We ran PET-OMat-S (machine-learned potential) on BaCoS2O8 (C2/m) (remark: doubtful: the cell is unstable against strain in DFT) and found that its shear modulus (Hill average) is 25.58 GPa, its Young's modulus (Hill average) is 65.90 GPa, its Poisson's ratio (Hill average) is 0.288, its longitudinal speed of sound in a polycrystal is 4.840 km/s, its transverse speed of sound in a polycrystal is 2.640 km/s and its elastic Debye temperature is 358.3 K.
We ran DFT (PBEsol) on CdAlInGeSbAs3 (P1) and found that its shear modulus (Hill average) is 28.02 GPa, its Young's modulus (Hill average) is 72.27 GPa, its highest zone-centre vibration of the computed cell is 337.1 cm⁻¹, its energy of mixing from CdIn2GeSbAs3 and CdAl2GeSbAs3 in the Cm structure is -1.021 meV/atom, its Poisson's ratio (Hill average) is 0.290 and its longitudinal speed of sound in a polycrystal is 4.240 km/s.
When Ca3ZnO4 (Cmmm) is calculated with DFT (PBEsol), the shear modulus (Hill average) is 57.11 GPa, the Young's modulus (Hill average) is 148.6 GPa, the Poisson's ratio (Hill average) is 0.301, the longitudinal speed of sound in a polycrystal is 6.961 km/s and the transverse speed of sound in a polycrystal is 3.717 km/s.
We ran PET-OMat-S (machine-learned potential) on MnFeAuAl3 (I4/mmm) (remark: doubtful: it relaxed to a cell whose proportions differ from the given one's by over 8%) and found that its shear modulus (Hill average) is 45.24 GPa, its Young's modulus (Hill average) is 121.6 GPa, its elastic constant C11 is 232.3 GPa, its elastic constant C12 is 101.4 GPa, its elastic constant C13 is 108.8 GPa and its elastic constant C33 is 126.3 GPa.
We ran PET-OMat-S (machine-learned potential) on Lu4N2S2Se (C2/m) and found that its shear modulus (Hill average) is 46.13 GPa, its Young's modulus (Hill average) is 116.2 GPa, its Poisson's ratio (Hill average) is 0.260, its longitudinal speed of sound in a polycrystal is 4.256 km/s, its transverse speed of sound in a polycrystal is 2.425 km/s and its elastic Debye temperature is 293.3 K.
When Ca6MgCd3Al2 (I4mm) is calculated with PET-MAD-S 1.6 (machine-learned potential), the shear modulus (Hill average) is 18.79 GPa, the Young's modulus (Hill average) is 47.28 GPa, the highest zone-centre vibration of the computed cell is 219.4 cm⁻¹, the energy of mixing from Ca3Mg2Al and Ca3Cd2Al in the P4/mmm structure is 2.345 meV/atom, the Poisson's ratio (Hill average) is 0.259 and the longitudinal speed of sound in a polycrystal is 4.184 km/s.
We ran DFT-LDA on PbSnSSe (Cm) and found that its shear modulus (Hill average) is 20.22 GPa, its Young's modulus (Hill average) is 51.78 GPa, its Poisson's ratio (Hill average) is 0.280, its longitudinal speed of sound in a polycrystal is 3.016 km/s and its transverse speed of sound in a polycrystal is 1.666 km/s.
When WV3N4 (Cmm2) is calculated with PET-OMat-S (machine-learned potential), the shear modulus (Hill average) is 236.3 GPa, the Young's modulus (Hill average) is 579.7 GPa, the Poisson's ratio (Hill average) is 0.227, the longitudinal speed of sound in a polycrystal is 8.618 km/s, the transverse speed of sound in a polycrystal is 5.125 km/s and the elastic Debye temperature is 810.4 K.
We ran SevenNet-0 (machine-learned potential) on MgHgIn2F10 (P-1) and found that its shear modulus (Hill average) is 14.72 GPa, its Young's modulus (Hill average) is 37.39 GPa, its Poisson's ratio (Hill average) is 0.270, its longitudinal speed of sound in a polycrystal is 3.075 km/s, its transverse speed of sound in a polycrystal is 1.725 km/s and its elastic Debye temperature is 229.4 K.
When BaCaCdAs2 (Cmc21) is calculated with PET-MAD-S 1.6 (machine-learned potential), the shear modulus (Hill average) is 28.60 GPa, the Young's modulus (Hill average) is 70.29 GPa, the Poisson's ratio (Hill average) is 0.229, the longitudinal speed of sound in a polycrystal is 3.976 km/s, the transverse speed of sound in a polycrystal is 2.357 km/s and the elastic Debye temperature is 254.8 K.
We ran MACE-MPA-0 (machine-learned potential) on Fe3CoPd2 (P4/mmm) and found that its shear modulus (Hill average) is 64.98 GPa, its Young's modulus (Hill average) is 172.1 GPa, its elastic constant C11 is 255.7 GPa, its elastic constant C12 is 76.73 GPa, its elastic constant C13 is 150.7 GPa and its elastic constant C33 is 208.8 GPa.
When Sb2Te2Se (Immm) is calculated with DFT (PBEsol), the shear modulus (Hill average) is 17.46 GPa, the Young's modulus (Hill average) is 45.58 GPa, the Poisson's ratio (Hill average) is 0.305, the longitudinal speed of sound in a polycrystal is 3.141 km/s, the transverse speed of sound in a polycrystal is 1.663 km/s and the elastic Debye temperature is 177.3 K.
We ran rev-vdW-DF2 on HgGaBr (P3m1) and found that its shear modulus (Hill average) is 6.28 GPa, its Young's modulus (Hill average) is 16.67 GPa, its elastic constant C11 is 28.17 GPa, its elastic constant C12 is 12.19 GPa and its elastic constant C13 is 13.15 GPa.
We ran rVV10 on SnHfSSe3 (P3m1) and found that its shear modulus (Hill average) is 20.43 GPa, its Young's modulus (Hill average) is 51.45 GPa, its elastic constant C11 is 107.9 GPa, its elastic constant C12 is 27.49 GPa and its elastic constant C13 is 13.64 GPa.
We ran SevenNet-l3i5 (machine-learned potential) on Ca3AgSn2 (P4/mmm) and found that its shear modulus (Hill average) is 10.51 GPa, its Young's modulus (Hill average) is 28.78 GPa, its elastic constant C11 is 47.19 GPa, its elastic constant C12 is 27.97 GPa, its elastic constant C13 is 34.35 GPa and its elastic constant C33 is 43.45 GPa.
When BeLiVO4 (I-4) is calculated with DFT (PBEsol), the shear modulus (Hill average) is 39.33 GPa, the Young's modulus (Hill average) is 96.58 GPa, the elastic constant C11 is 100.5 GPa, the elastic constant C12 is 28.71 GPa and the elastic constant C13 is 42.84 GPa.